Simulation summary

When initially bare Si0.5Ge0.5(100), with buckled dimers (p(2×2)), after adsorbing 4.9 Br per nm² (1.23 nm² slab cell) is calculated with r2SCAN+rVV10 (remark: from a provisional projection; one random arrangement of the alloy), the mean ICOHP of the intact back bonds to Ge, Si before the modification (surface Ge bonded to 1 Br of the added atoms) is -4.69 eV and the mean ICOHP of the intact back bonds to Ge, Si after the modification (surface Ge bonded to 1 Br of the added atoms) is -5.01 eV.